Ag5Zn7 (C2/m) was studied in r²SCAN, where its unscreened plasma frequency equals 7.66 eV, its RMS Fermi velocity equals 11.6 ×10⁵ m/s, its interconnect figure of merit ρλ equals 10.2 ×10⁻¹⁶ Ω m², its lowest Drude plasma frequency equals 7.49 eV, its largest principal plasma frequency equals 7.85 eV and its ρλ along the most favorable axis equals 9.24 ×10⁻¹⁶ Ω m².
Within r2SCAN+rVV10, C8H14S4 (P-1, No. 2) is found to have an energy separation ΔE to the next valence band of 0.00 eV.
La2PdGa3Al4 intermetallic (P-4m2, No. 115) was studied in r²SCAN, where its unscreened free-carrier plasma energy ħω_p equals 2.89 eV, its smallest principal value of unscreened ħω_p equals 2.00 eV, its lowest plasmon frequency equals 13.71 eV, its quasi-static Q_LSPR (−ε1/ε2) at 633 nm equals 0.08, its αs (opaque sample) equals 39 % and its T_lum (film thickness 10 nm) equals 17 %.
ScHf3Zn8 (P3m1) was studied in r²SCAN, where its fractional change in magnetic moment per fractional change in volume equals 0.49 and its K equals 113 GPa.
Within r²SCAN, yttrium magnesium tin oxide (Y2MgSnO6) (R3, No. 146) is found to have a calculated band gap Eg of 4.45 eV.
RbK3Ru2O8 (P-3m1) was studied in r²SCAN, where its E(VB) − E(VB−1) in the spin channel of the valence-band maximum equals 0.00 eV.
Within r²SCAN, IrPd2Zn4 intermetallic (I4/mmm, No. 139) is found to have a mean Ir Bader volume of 20.2 Å3, a mean Pd Bader volume of 17.6 Å3 and a mean Zn Bader volume of 12.7 Å3.
Within r2SCAN+rVV10, C30H30CoN4O10 (P-1) is found to have an electron density-of-states effective mass of 3.6 m₀, a Nc at 300 K of 1.7e+20 cm⁻³, an energy separation to the next conduction band of the same spin of 0.10 eV, an E_CBM(opposite spin) − E_CBM of 0.19 eV, a m*_DOS,h of 15 m₀ and an effective valence band density of states (300 K) of 1.4e+21 cm⁻³.
MgHf2Co2Ir2Al (P-4m2) was studied in r²SCAN, where its fractional change in magnetic moment per fractional change in volume equals 1.67 and its K equals 176 GPa.
cesium rubidium tungsten sulfide (CsRbWS4) (P21/m, No. 11) was studied in r2SCAN+rVV10, where its unsigned quadrupole coupling constant (QCC) of Rb equals 9.09 MHz, its highest-frequency Rb NQR line equals 5.19 MHz, its main component Vzz of the EFG tensor at W equals -2.46 ×10²¹ V/m² and its tungsten electric field gradient (EFG) asymmetry parameter equals 0.28.
Na4Au2BiSb (Amm2) was studied in r2SCAN+rVV10, where its hole effective mass along a equals 0.12 m₀, its mh* along c equals 1.2 m₀ and its hole mass along the b-axis equals 1.5 m₀.
Ti3GeN2 (P63/mmc, No. 194) was studied in r²SCAN, where its unscreened free-carrier plasma energy ħω_p equals 3.63 eV, its smallest principal value of unscreened ħω_p equals 3.47 eV, its lowest plasmon frequency equals 16.03 eV, its quasi-static Q_LSPR (−ε1/ε2) at 633 nm equals 0.69, its αs (opaque sample) equals 34 % and its T_lum (film thickness 10 nm) equals 25 %.